We ran DFT-r2SCAN on KCoGa2 (Cmme, #67) and found that its bulk modulus is 19 GPa.

When RbDyTe2 (R-3m) is calculated with r2SCAN+rVV10, the theoretical density is 5.71 g/cm^3 and the E_compound − E_competing phases is -154 meV/atom.